Calculated properties

1. Ba2MgPt2Sn3 (Cm): r2SCAN meta-GGA Ba 5p PDOS per atom integrated over occupied states 6.0, barycentre of the filled part of the Ba 5p band referenced to the Fermi energy -13.97 eV, Pt 5d PDOS per atom integrated over occupied states 9.2, barycentre of the filled part of the Pt 5d band referenced to the Fermi energy -3.36 eV, Sn 5s PDOS per atom integrated over occupied states 1.6, barycentre of the filled part of the Sn 5s band referenced to the Fermi energy -7.33 eV
2. CsZnF3 (P63/mmc): r2SCAN meta-GGA Cs 5p PDOS per atom integrated over occupied states 6.0, normalized first moment of the occupied Cs 5p projected density of states about the VBM -5.05 eV, Zn 3d PDOS per atom integrated over occupied states 10, normalized first moment of the occupied Zn 3d projected density of states about the VBM -2.88 eV, F 2p PDOS per atom integrated over occupied states 5.8, normalized first moment of the occupied F 2p projected density of states about the VBM -1.94 eV
3. Na2Pt3In (R-3m): r2SCAN meta-GGA Fermi-level density of states g(EF) in the presence of SOC 0.41 per eV per atom
4. HfNi9Al2 (P4/mmm): r2SCAN meta-GGA μ0M 0.14 T, spin polarization of the density of states at the Fermi level -73 %
5. Y2IrPd3Ga4 (P-4m2): r2SCAN meta-GGA (remark: metallic, and in good metals electrons carry most of the heat) B/G 4.47, vl 4.33 km s⁻¹, shear wave velocity 1.80 km s⁻¹, average elastic wave velocity vm 2.03 km s⁻¹, Debye temperature (ΘD) 231 K, minimum phonon thermal conductivity 0.64 W m⁻¹ K⁻¹
6. Ba2SrUO6 (R-3): r2SCAN meta-GGA average QTAIM atomic volume of Ba 24.9 Å³, average QTAIM atomic volume of Sr 16.2 Å³, average QTAIM atomic volume of U 13.9 Å³, average QTAIM atomic volume of O 15.7 Å³
7. MgRu2Sn (Fm-3m): r2SCAN meta-GGA Bader partial charge averaged over Mg sites 1.60 e, Bader partial charge averaged over Ru sites -0.99 e, Bader partial charge averaged over Sn sites 0.39 e
8. FeU3(PO4)6 (R3): r2SCAN+U μ0M 0.17 T
9. BaScSe3 (C2/m): r2SCAN+rVV10 effective electron mass at 4° to the c direction 0.31 mₑ, electron mass parallel to the b-axis 2.8 mₑ, CB effective mass me* at 4° from the a* direction 5.3 mₑ
10. RbGa2P5O16 (Pc): r2SCAN meta-GGA band gap pressure coefficient 90.0 meV/GPa, theoretical bandgap volume deformation potential αV -4.84 eV, theoretical dE_g^dir/d ln V -4.84 eV, bulk modulus B 53.8 GPa
11. CaCr2P2 (I4/mmm): r2SCAN meta-GGA Bader partial charge averaged over Ca sites 1.46 e, Bader partial charge averaged over Cr sites 0.75 e, Bader partial charge averaged over P sites -1.48 e
12. MnCoAl5 (P4/mmm): r2SCAN meta-GGA average QTAIM atomic volume of Mn 14.9 Å³, average QTAIM atomic volume of Co 29.0 Å³, average QTAIM atomic volume of Al 11.8 Å³
13. K2NaP (P63/mmc): r2SCAN+rVV10 electron effective mass for density of states calculations 0.19 mₑ, NC (300 K) 2e+18 cm^-3, ΔE to next CB 2.15 eV, effective mass (holes) 2.8 mₑ, DOS effective mass m*_DOS (holes) 4.5 mₑ, effective density of states in the valence band at room temperature 2.4e+20 cm^-3
14. Ba2In2Si3O10S (Pca21): r2SCAN meta-GGA ΔE(VB1–VB2) 0.00 eV
15. CrPd4Pt (Pmmm): r2SCAN meta-GGA density 12.6 g/cm³
16. Li4Pr3Ge4 (Immm): r2SCAN meta-GGA real relative permittivity (n² − k²) at 633 nm 6.4, Im(ε) at 633 nm 16